Computed values

[r2SCAN+rVV10] RbTl2U3Se8 [Cm]: magnetization M = 0.36 μB/atom
[r2SCAN+rVV10] Sr3ZnN [No. 221]: magnetization M = 0.00 μB/atom
[r²SCAN] Sc2ZrF11 [No. 72]: magnetization M = 0.07 μB/atom
[r²SCAN] Cr2MnFe [F-43m]: magnetization M = 0.75 μB/atom
[r²SCAN] MnPdVSe4 [No. 8]: magnetization M = 0.00 μB/atom
[r2SCAN+rVV10] Tl3PuS3 [No. 11]: magnetization M = 0.71 μB/atom
[r²SCAN] AgNiSnS4 [Imma]: magnetization M = 0.14 μB/atom
[r2SCAN+rVV10] K2Y2NpS6 [C2/m]: magnetization M = 0.00 μB/atom